Computed values

crystal	space group	case	theory	result
Gd2Ir3Al9	Cmcm	155Gd Mössbauer spectrum	r²SCAN	Gd Mössbauer isomer shift with respect to a source in SmPd3 0.54 mm/s; Gd Mössbauer quadrupole coupling constant e²qQ -1.13 mm/s; gadolinium electric field gradient (Vzz) -2.58 ×10²¹ V/m²; EFG asymmetry (Gd) 0.58
SrCoZn	Imma, No. 74	-	r²SCAN	ratio of absorption cross-section to particle volume for a small sphere suspended in water at wavelengths of 400 to 700 nm 19 μm²/μm³; ratio of absorption cross-section to particle volume for a small sphere suspended in water at wavelengths of 700 to 1350 nm 6.4 μm²/μm³
Ti2NbIr5	Pbam, No. 55	-	r²SCAN	density of states at the Fermi level with spin-orbit coupling 0.52 per eV per atom; cohesive energy including spin-orbit coupling 6.70 eV atom⁻¹
Ge2P2Se6	Pc, No. 7	-	r2SCAN + SOC	VB spin splitting 46 meV; k-linear spin-splitting coefficient of the valence band 0.21 eV Å; CB spin splitting 25 meV
AuSbTe	C2/c	-	r2SCAN+rVV10	average electron effective mass 0.27 m0
YGaTe3	Ama2, No. 40	-	r2SCAN+rVV10	valence band DOS mass 0.56 m0; valence band effective density of states Nv at 300 K 1e+19 per cm³; VB1–VB2 splitting 0.23 eV
Pd2InSb	P-6m2, No. 187	-	r²SCAN	number of electrons in occupied 5s states per Sb atom 1.6; antimony 5s band centre (filled states only, Fermi level at zero) -9.51 eV; number of electrons in occupied 5p states per Sb atom 3.2; antimony 5p band centre (filled states only, Fermi level at zero) -3.47 eV
K3ScTe3	C2/m, No. 12	-	r2SCAN+rVV10 shifted to the HSE06 gap	calculated blueshift of the absorption onset from the bandgap 0.55 eV; direct absorption onset at α = 10 μm⁻¹ 3.40 eV; α_dir(589 nm) 0.00 per μm; photovoltaic efficiency limit of a 0.5 μm film from direct optical transitions 3.6 %
La2AgP2O	C2/m, No. 12	-	r²SCAN	VB1–VB2 splitting 0.30 eV
ScAl2	Cmmm, No. 65	-	r²SCAN	mean Bader atomic volume of scandium 12.0 Å³; mean Bader atomic volume of aluminum 21.0 Å³
HoAg2In	Fm-3m	-	r²SCAN	interband contribution to ε2 at 0.5 eV 17; interband contribution to ε2 at 0.75 eV 12; interband contribution to ε2 at 1 eV 23; interband contribution to ε2 at 1.25 eV 24; interband contribution to ε2 at 1.5 eV 20; interband contribution to ε2 at 2 eV 23
Pd8Bi	I4/mmm, No. 139	-	r²SCAN	shear modulus G 33.4 GPa; tensile modulus 93.9 GPa; Poisson's ratio σ 0.41; crystal density 12.3 g/cm³; bulk modulus 166 GPa; Ranganathan–Ostoja-Starzewski anisotropy index 3.8
AgScW2O8	C2/c, No. 15	-	r²SCAN	Pugh's ratio B/G 2.90; vl 5.06 km/s; S-wave velocity VS 2.46 km/s; Debye velocity 2.76 km/s; Debye temperature θD 356 K; minimum lattice contribution to the thermal conductivity 1.0 W/m-K
ZnGa2TeO6	C2/c, No. 15	-	r²SCAN	calculated lowest direct energy gap with spin–orbit effects 3.31 eV
RbScAs2O7	P2_1/c, No. 14	-	r²SCAN	dE_g/dP 36.6 meV/GPa; calculated bandgap volume deformation potential αV -1.45 eV; calculated dE_g^dir/d ln V -2.13 eV; bulk modulus 39.6 GPa
VNi5Zn2	I4/mmm	-	r²SCAN	magnetic moment per atom 0.00 μB per atom
Ca3Ga3SbSi2O14	P321, No. 150	antimony-121 Mössbauer spectra	r²SCAN	Sb Mössbauer isomer shift with respect to InSb 8.34 mm/s; Sb Mössbauer quadrupole coupling constant e²qQ 1.64 mm/s; antimony electric field gradient (Vzz) -3.75 ×10²¹ V/m²; EFG asymmetry (Sb) 0.00
ZrPtZn	Pnma, No. 62	-	r²SCAN	spectral width of the hyperbolic regime 0.00 eV; interband ε2 averaged over 800–2500 nm 48
Rb2In7Bi	P-4m2	-	r²SCAN	number of electrons in occupied 4p states per Rb atom 6.0; rubidium 4p band centre (filled states only, Fermi level at zero) -12.29 eV; number of electrons in occupied 5s states per In atom 1.2; indium 5s band centre (filled states only, Fermi level at zero) -5.36 eV; number of electrons in occupied 5p states per In atom 2.0; indium 5p band centre (filled states only, Fermi level at zero) -2.67 eV
ferroelectric barium aluminate	-	-	r2SCAN shifted to the HSE06 gap	refractive index in the long-wavelength limit 1.66; electronic contribution to the dielectric constant 2.76; real part of the complex refractive index at 589 nm 1.68; Δn(λ → ∞) 0.002; birefringence at 589 nm 0.002; Abbe number Vd 58
Ti4MoIr3	I4/mmm, No. 139	-	r²SCAN	shear modulus G 85.2 GPa; tensile modulus 228 GPa; Poisson's ratio σ 0.34; crystal density 12 g/cm³; bulk modulus 230 GPa; Ranganathan–Ostoja-Starzewski anisotropy index 0.88
α-VO(SO4)	P4/n	-	r2SCAN+U+rVV10	mean Bader atomic volume of vanadium 7.4 Å³; mean Bader atomic volume of sulfur 3.3 Å³; mean Bader atomic volume of oxygen 13.2 Å³
ZrNb2C2	Immm, No. 71	-	r²SCAN	number of electrons in occupied 4d states per Zr atom 2.9; zirconium 4d band centre (filled states only, Fermi level at zero) -2.63 eV; number of electrons in occupied 4d states per Nb atom 4.0; niobium 4d band centre (filled states only, Fermi level at zero) -3.05 eV; number of electrons in occupied 2p states per C atom 3.2; carbon 2p band centre (filled states only, Fermi level at zero) -3.92 eV
Cu2MnGeTe4	I-42m	-	r2SCAN+rVV10 shifted to the HSE06 gap	n⊥c (λ = 589 nm) 3.06; index of refraction along c at a wavelength of 589 nm 3.13